DFT results

Calculations on interstitial Cu in zinc-blende AlAs (F-43m) (charge +1, no free-carrier scattering, 1e20 defects/cm³) with HSE06 (partly with r²SCAN force constants) + T-matrix and Boltzmann transport (remark: the same calculation in r2SCAN missed its lab check on dopants that give free carriers; the defect's scattering is probably a little low) yield a LTC at room temperature with a 20 nm boundary MFP of 6.74 W/(m·K), a LTC at room temperature with a 100 nm boundary MFP of 13.3 W/(m·K) and a LTC at room temperature with a 1000 nm boundary MFP of 22.5 W/(m·K).

Calculations on iron at the aluminum position (Fe(Al)) in AlN (charge +1, 4 unpaired electrons, no free-carrier scattering, 1e20 defects/cm³, averaged over directions) with HSE06 (partly with r²SCAN force constants) + T-matrix and Boltzmann transport (remark: the same calculation in r2SCAN missed its lab check on dopants that give free carriers; the defect's scattering is probably a little low; leaves out scattering by the defect's spin or reorientation) yield a LTC at room temperature with a 20 nm boundary MFP of 27.9 W/(m·K), a LTC at room temperature with a 100 nm boundary MFP of 56.6 W/(m·K) and a LTC at room temperature with a 1000 nm boundary MFP of 97.3 W/(m·K).

With HSE06 (partly with r²SCAN force constants) + T-matrix and Boltzmann transport, we obtain for strontium at the magnesium position (Sr(Mg)) in MgO (neutral) (remark: the same calculation in r2SCAN missed its lab check) a lattice thermal conductivity at room temperature for a defect concentration of 1 × 10¹⁷ cm⁻³ of 54.8 W/(m·K), a lattice thermal conductivity at room temperature for a defect concentration of 1 × 10¹⁸ cm⁻³ of 54.5 W/(m·K), a phononic thermal conductivity at room temperature with 1 × 10¹⁹ defects per cubic centimetre of 51.8 W/(m·K), a phononic thermal conductivity at room temperature with 1 × 10²⁰ defects per cubic centimeter of 39.8 W/(m·K) and a phonon heat conductivity for 1 × 10²¹ defects per cubic centimeter at room temperature of 19.1 W/(m·K).

With PBEsol (partly with r²SCAN force constants) + T-matrix and Boltzmann transport, we obtain for tin on a lattice site (Sn(Si)) in Si (neutral, 1e20 defects/cm³) (remark: the same calculation in r2SCAN missed its lab check) a κL (300 K, defect mass perturbation only) of 65.1 W/(m·K) and a lattice thermal conductivity κL at room temperature including only the force-constant perturbation of the defect of 117 W/(m·K).

With HSE06 (partly with r²SCAN force constants) + T-matrix and Boltzmann transport, we obtain for silver at the gallium position (Ag(Ga)) in GaN (charge -2, no free-carrier scattering, 1e20 defects/cm³, averaged over directions) (remark: the same calculation in r2SCAN missed its lab check on dopants that give free carriers; the defect's scattering is probably a little low) a LTC at room temperature with a 20 nm boundary MFP of 15.6 W/(m·K), a LTC at room temperature with a 100 nm boundary MFP of 31.9 W/(m·K) and a LTC at room temperature with a 1000 nm boundary MFP of 53.5 W/(m·K).

Calculations on Zn on Si's site in 4H-SiC (P63mc) (4H polytype, hexagonal (h) Si site, neutral, 2 unpaired electrons, averaged over directions) with r²SCAN + T-matrix and Boltzmann transport (remark: this method missed its lab check; leaves out scattering by the defect's spin or reorientation; rough, as it's largely extrapolated to long waves; rough, as its electronic state depends on the k-points) yield a phonon heat conductivity for 1 × 10²¹ defects per cubic centimeter at room temperature of 68.4 W/(m·K).

With HSE06 (partly with r²SCAN force constants) + T-matrix and Boltzmann transport, we obtain for germanium at the aluminum position (Ge(Al)) in AlSb (charge +1, no free-carrier scattering, 1e20 defects/cm³) (remark: the same calculation in r2SCAN missed its lab check on dopants that give free carriers; the defect's scattering is probably a little low) a LTC at room temperature with a 20 nm boundary MFP of 5.70 W/(m·K), a LTC at room temperature with a 100 nm boundary MFP of 14.7 W/(m·K) and a LTC at room temperature with a 1000 nm boundary MFP of 30.8 W/(m·K).

With r²SCAN + T-matrix and Boltzmann transport, we obtain for zirconium at the boron position (Zr(B)) in c-BP (charge +1, Zr relaxed off the site, no free-carrier scattering) (remark: this method missed its lab check on dopants that give free carriers; rough, as it's largely extrapolated to long waves) a phonon heat conductivity for 1 × 10²¹ defects per cubic centimeter at room temperature of 37.8 W/(m·K).

With HSE06 (partly with r²SCAN force constants) + T-matrix and Boltzmann transport, we obtain for Zr on In's site in bixbyite In2O3 (Ia-3) (C2-symmetric In site, charge +1, no free-carrier scattering, 1e20 defects/cm³) (remark: the same calculation in r2SCAN missed its lab check on dopants that give free carriers; the defect's scattering is probably a little low) a LTC at room temperature with a 20 nm boundary MFP of 3.70 W/(m·K), a LTC at room temperature with a 100 nm boundary MFP of 6.11 W/(m·K) and a LTC at room temperature with a 1000 nm boundary MFP of 10.1 W/(m·K).

Calculations on Mo on Ga's site in zinc-blende GaP (F-43m) (charge +1, 2 unpaired electrons, no free-carrier scattering, 1e20 defects/cm³) with HSE06 (partly with r²SCAN force constants) + T-matrix and Boltzmann transport (remark: the same calculation in r2SCAN missed its lab check on dopants that give free carriers; the defect's scattering is probably a little low; leaves out scattering by the defect's spin or reorientation; from a small supercell, whose images affect the defect strongly) yield a lattice thermal conductivity κL at room temperature including only the force-constant perturbation of the defect of 72.2 W/(m·K).

Calculations on zirconium at the zinc position (Zr(Zn)) in ZnO (charge +2, no free-carrier scattering, 1e20 defects/cm³, averaged over directions) with HSE06 (partly with r²SCAN force constants) + T-matrix and Boltzmann transport (remark: the same calculation in r2SCAN missed its lab check on dopants that give free carriers; the defect's scattering is probably a little low; the change in the bonds probably reaches beyond the atoms calculated) yield a lattice thermal conductivity κL at room temperature including only the force-constant perturbation of the defect of 34.9 W/(m·K).

With r²SCAN + T-matrix and Boltzmann transport, we obtain for titanium at the gallium position (Ti(Ga)) in rhombohedral ZnInGaO₄ (R3m) (ordered model, charge +1, no free-carrier scattering, 1e20 defects/cm³, averaged over directions) (remark: this method missed its lab check on dopants that give free carriers; the defect's scattering is probably a little low; the real, disordered material conducts heat much less well) a LTC at room temperature with a 20 nm boundary MFP of 5.58 W/(m·K), a LTC at room temperature with a 100 nm boundary MFP of 10.1 W/(m·K) and a LTC at room temperature with a 1000 nm boundary MFP of 17.1 W/(m·K).

Calculations on copper at the indium position (Cu(In)) in InP (charge -2, no free-carrier scattering) with r²SCAN + T-matrix and Boltzmann transport (remark: this method missed its lab check on dopants that give free carriers; the defect's scattering is probably a little low; the change in the bonds probably reaches beyond the atoms calculated) yield a lattice thermal conductivity at room temperature for a defect concentration of 1 × 10¹⁷ cm⁻³ of 64.2 W/(m·K), a lattice thermal conductivity at room temperature for a defect concentration of 1 × 10¹⁸ cm⁻³ of 63.6 W/(m·K), a phononic thermal conductivity at room temperature with 1 × 10¹⁹ defects per cubic centimetre of 58.8 W/(m·K), a phononic thermal conductivity at room temperature with 1 × 10²⁰ defects per cubic centimeter of 39.2 W/(m·K) and a phonon heat conductivity for 1 × 10²¹ defects per cubic centimeter at room temperature of 18.1 W/(m·K).

With PBEsol (partly with r²SCAN force constants) + T-matrix and Boltzmann transport, we obtain for iron at the hafnium position (Fe(Hf)) in monoclinic HfO₂ (charge -1, 5 unpaired electrons, no free-carrier scattering, averaged over directions) (remark: the same calculation in r2SCAN missed its lab check on dopants that give free carriers; the defect's scattering is probably a little low; leaves out scattering by the defect's spin or reorientation; the host's anharmonic force constants fit less well than usual) a lattice thermal conductivity at room temperature for a defect concentration of 1 × 10¹⁷ cm⁻³ of 13.1 W/(m·K), a lattice thermal conductivity at room temperature for a defect concentration of 1 × 10¹⁸ cm⁻³ of 13.1 W/(m·K), a phononic thermal conductivity at room temperature with 1 × 10¹⁹ defects per cubic centimetre of 13.0 W/(m·K), a phononic thermal conductivity at room temperature with 1 × 10²⁰ defects per cubic centimeter of 11.7 W/(m·K) and a phonon heat conductivity for 1 × 10²¹ defects per cubic centimeter at room temperature of 7.13 W/(m·K).

With HSE06 (partly with r²SCAN force constants) + T-matrix and Boltzmann transport, we obtain for platinum on a lattice site (Pt(C)) in diamond (C) (charge +2, no free-carrier scattering, 1e20 defects/cm³) (remark: the same calculation in r2SCAN missed its lab check on dopants that give free carriers; from a small supercell, whose images affect the defect strongly) a κL (300 K, defect mass perturbation only) of 520 W/(m·K) and a lattice thermal conductivity κL at room temperature including only the force-constant perturbation of the defect of 1060 W/(m·K).

Calculations on gold at the silicon position (Au(Si)) in β-Si₃N₄ (P6₃/m) (charge -3, Au relaxed off the site, no free-carrier scattering, 1e20 defects/cm³, averaged over directions) with r²SCAN + T-matrix and Boltzmann transport (remark: this method missed its lab check on dopants that give free carriers; this method makes the pure crystal's conductivity far too high) yield a κL (300 K, defect mass perturbation only) of 66.2 W/(m·K).

Calculations on interstitial N in zinc-blende GaAs (F-43m) (charge -1, no free-carrier scattering, 1e20 defects/cm³) with PBEsol (partly with r²SCAN force constants) + T-matrix and Boltzmann transport (remark: the same calculation in r2SCAN missed its lab check on dopants that give free carriers; the defect's scattering is probably a little low; from a small supercell, whose images affect the defect strongly; rough, as it relaxed to another structure than r2SCAN's; that move may be an artifact of one k-point; rough, as its distortion may be an artifact of one k-point) yield a κ_lat at room temperature with defect-induced IFC changes alone (defect mass set to zero) of 17.7 W/(m·K).

With HSE06 (partly with r²SCAN force constants) + T-matrix and Boltzmann transport, we obtain for magnesium at the beryllium position (Mg(Be)) in wurtzite BeO (charge -2, no free-carrier scattering, averaged over directions) (remark: the same calculation in r2SCAN missed its lab check on dopants that give free carriers; the defect's scattering is probably a little low) a lattice thermal conductivity at room temperature for a defect concentration of 1 × 10¹⁷ cm⁻³ of 381 W/(m·K), a lattice thermal conductivity at room temperature for a defect concentration of 1 × 10¹⁸ cm⁻³ of 365 W/(m·K), a phononic thermal conductivity at room temperature with 1 × 10¹⁹ defects per cubic centimetre of 272 W/(m·K), a phononic thermal conductivity at room temperature with 1 × 10²⁰ defects per cubic centimeter of 92.6 W/(m·K) and a phonon heat conductivity for 1 × 10²¹ defects per cubic centimeter at room temperature of 19.9 W/(m·K).

Calculations on phosphorus at the oxygen position (P(O)) in sapphire (Al₂O₃) (charge +5, P relaxed off the site, like an interstitial beside a vacancy, no free-carrier scattering, 1e20 defects/cm³, averaged over directions) with HSE06 (partly with r²SCAN force constants) + T-matrix and Boltzmann transport (remark: the same calculation in r2SCAN missed its lab check on dopants that give free carriers) yield a κL (300 K, defect mass perturbation only) of 36.4 W/(m·K).

Calculations on magnesium at the gallium position (Mg(Ga)) in α-Ga₂O₃ (R3̄c) (charge -1, no free-carrier scattering, 1e20 defects/cm³, averaged over directions) with HSE06 (partly with r²SCAN force constants) + T-matrix and Boltzmann transport (remark: the same calculation in r2SCAN missed its lab check on dopants that give free carriers) yield a κL (300 K, defect mass perturbation only) of 14.4 W/(m·K).

Calculations on Y on Ge's site in diamond-cubic Ge (Fd-3m) (charge -1, Y relaxed off the site, no free-carrier scattering, 1e20 defects/cm³) with PBEsol (partly with r²SCAN force constants) + T-matrix and Boltzmann transport (remark: the same calculation in r2SCAN missed its lab check on dopants that give free carriers; from a small supercell, whose images affect the defect strongly; the host's gap nearly or wholly closes in this functional; rough, as an atom is too loosely held to be harmonic; rough, as it relaxed to another structure than r2SCAN's; that move may be an artifact of one k-point; rough, as its distortion may be an artifact of one k-point) yield a LTC at room temperature with a 20 nm boundary MFP of 4.48 W/(m·K), a LTC at room temperature with a 100 nm boundary MFP of 6.78 W/(m·K) and a LTC at room temperature with a 1000 nm boundary MFP of 8.97 W/(m·K).

Calculations on Co on B's site in BN (F-43m) (charge -1, 3 unpaired electrons, no free-carrier scattering, 1e20 defects/cm³) with PBEsol (partly with r²SCAN force constants) + T-matrix and Boltzmann transport (remark: the same calculation in r2SCAN missed its lab check on dopants that give free carriers; leaves out scattering by the defect's spin or reorientation) yield a κL (300 K, defect mass perturbation only) of 384 W/(m·K).

Calculations on tantalum at the indium position (Ta(In)) in InAs (charge +2, no free-carrier scattering, 1e20 defects/cm³) with r²SCAN + T-matrix and Boltzmann transport (remark: this method missed its lab check on dopants that give free carriers; the defect's scattering is probably a little low; the change in the bonds probably reaches beyond the atoms calculated; the host's gap nearly or wholly closes in this functional) yield a lattice thermal conductivity κL at room temperature including only the force-constant perturbation of the defect of 14.4 W/(m·K).

Calculations on carbon at the phosphorus position (C(P)) in zinc-blende AlP (F4̄3m) (charge -1, no free-carrier scattering, 1e20 defects/cm³) with r²SCAN + T-matrix and Boltzmann transport (remark: this method missed its lab check on dopants that give free carriers; the defect's scattering is probably a little low) yield a LTC at room temperature with a 20 nm boundary MFP of 11.4 W/(m·K), a LTC at room temperature with a 100 nm boundary MFP of 25.1 W/(m·K) and a LTC at room temperature with a 1000 nm boundary MFP of 48.2 W/(m·K).